Simulation summary

Crystal & Space group & System & Theory & Isotropic ¹³C hyperfine coupling constant [MHz] & Anisotropic ¹³C HFC A_aniso (A∥ = A_iso + 2A_aniso) [MHz] & Voronoi spin population of the atom [electrons] & s-orbital spin population in the atom's PAW sphere [electrons] \\
\hline
carbon (C) & Fd3̄m, #227 & Ge_C-S_C complex, charge -1, spin 1/2, about Cs symmetry, nucleus: C with 4 C at 1.53 to 1.59 Å, 4.56 Å from the atom with the most spin & DFT-HSE06 & 55.5 & -0.33 & 0.019 & 0.007 \\